DFT results

Within B3LYP-D4/C-PCM with no outer waters, [Ru(C₂HO₄)(H₂O)₅]+ in aqueous media (octahedral, singlet, ligand bound by 1 carboxyl O, protonated at carboxyl O; ligand, in any protonation state: oxalate) is found to have a distance from the Ru center to the coordinated carboxyl oxygen of 2.072 Å, a shortest Ru–OH2 bond length of 2.132 Å and a length of the longest ruthenium–water bond of 2.150 Å.